Calculations on rhombohedral GaIn₃Pb₂O₈ [R3̄m, no. 166] with MACE-MPA-0+D3(BJ) (machine-learned potential) yield an energy of formation of -1.7 eV per atom.
With DFT (r2SCAN), we obtain for PdAu4Al [Amm2] (remark: doubtful: it includes the strain energy of another functional's geometry) an energy of formation of -0.2 eV per atom.
Calculations on tetragonal Ag₆Co₂Ti₃Zr₅ [I4mm, no. 107] with DFT (r2SCAN) yield an energy of formation of -0.1 eV per atom.
With DFT-PBEsol, we obtain for monoclinic In₂TlRbI₃Cl [Pm, no. 6] an energy of formation of -0.9 eV per atom.